Calculated properties

[HSE06 on r2SCAN geometries] amorphous InGaZnO4 of low density (5.24 g/cm³), Ga atom (bonded to 4 O; 3.48 Å from the defect) at interstitial H (charge +1; as a hydroxyl; nearest metals Ga at 2.4 Å, Ga at 2.5 Å, Ga at 2.5 Å, Ga at 2.6 Å and Zn at 2.8 Å) (remark: such values missed their lab check; a learned potential made the glass; the sign means little, as η is near 1): NQCC C_Q for Ga-71 = -20.3 MHz